Formula & Space group & Theory & Heat of formation [eV per atom] \\
\hline
Ca4Se3 & R-3m & r2SCAN meta-GGA & -1.95 \\
Ba$_8$Ti$_3$Nb$_4$O$_{24}$ & #156 & r²SCANh & -3.28 \\